Compound, Symmetry, Functional, Atomic volume [Å³/atom]
Zn3MgS2Se2, R3m, PBEsol, 21.6
AlAgPtW, F-43m, r²SCAN, 15.4
In4P3As, P3m1, PBEsol+D3(BJ), 25.3
MgBaSbF, P4/nmm, PBEsol, 25.2
InGa2AlP4, Pm, PBEsol, 21.5
Na2Ca2SbBi, P4mm, PBEsol, 34.6
AgSc2Au, Fm-3m, r²SCAN-L, 19.7
BeBa3N2Se, P4/mmm, HSE06, 25.5
GaAl5N4P2, P3m1, PBEsol, 13.3
RbKF2, Fm-3m, SOGGA, 17.6
LuNi4Ge, F-43m, PET-OMat-S (machine-learned potential), 13.4
PbPtAl2Sr, Fmm2, r²SCAN+SOC, 22.8